* Zr3As [P4/nmm]: DFT (r2SCAN) volume per atom 22.2 Å³/atom
* Sr4La3Ge13 [Cmcm]: DFT (r2SCAN) net magnetization 0.00 μ_B/atom